Simulation summary

Compound	Symmetry	Theory	Wavelength (dip in reflectance) [nm]	Reflectance (dip in reflectance) [%]
orthorhombic Ca$_2$Ru$_3$Ir$_2$B$_4$	Fmmm, no. 69	r²SCAN	530	36
cubic HfZrNiRh	F-43m, no. 216	r²SCAN	490	36
cubic La$_3$SbI$_3$	I4$_1$32, no. 214	r2SCAN+rVV10	510	13
tetragonal Ti$_4$Nb$_3$In	P4/mmm, no. 123	r²SCAN	460	48